{"formula": "Ba18Sr35SnO54", "sg": "P1", "xc": "r2SCAN", "density [g/cm³]": 5.42, "energy above competing phases [meV/atom]": 35, "cohesive energy [eV/atom]": 5.22}
{"formula": "Cu5Sn7", "sg": "I4mm, tetragonal", "xc": "r2SCAN", "volume [Å³ per atom]": 20.3}
{"formula": "As12BiSb3Si8Zn8", "sg": "C2, monoclinic", "xc": "r2SCANh", "volume [Å³ per atom]": 22.9}
{"formula": "Ba3Sr4O7", "sg": "R-3m", "xc": "r2SCAN+rVV10", "net moment [μB per atom]": 0.00}
{"formula": "η2-AlCu", "sg": "C2/m, monoclinic", "case": "(010) slab", "xc": "the study of adsorption in HSE06+D4 (starting from r2SCAN's structures)", "adsorption energy of S by HSE06+D4 [eV]": -1.97}
{"formula": "Ag2CdSnTe4", "sg": "I-4, tetragonal", "xc": "HSE06", "calculated band gap [eV]": 0.77}
{"formula": "FeLi7O24Ta8", "sg": "P1, triclinic", "xc": "r2SCAN", "net moment [μB per atom]": 0.00}
{"formula": "GeTe3Zr", "sg": "Pnma, orthorhombic", "xc": "r2SCAN+rVV10", "net moment [μB per atom]": 0.00}
{"formula": "B33 ZrNi", "sg": "Cmcm", "case": "(111) surface, no spin", "xc": "r2SCAN+rVV10", "work function [eV]": 3.94}
{"formula": "BiInS2", "sg": "P21/m", "xc": "r2SCANh", "energy of formation [eV per atom]": -0.56}
{"formula": "Ba2LuNbO6", "sg": "Fm-3m", "xc": "HSE06", "calculated least direct gap [eV]": 4.53, "calculated band gap with spin-orbit coupling [eV]": 4.50}
{"formula": "Al2GeO5", "sg": "Cmcm", "case": "ion: O, by: vacancy, directions: 1", "xc": "r2SCAN (on a learned potential's structures, which DFT didn't relax again where its forces were small, with any size correction from that potential's own relaxations)", "migration barrier for O by vacancies along the easiest path [eV]": 0.457}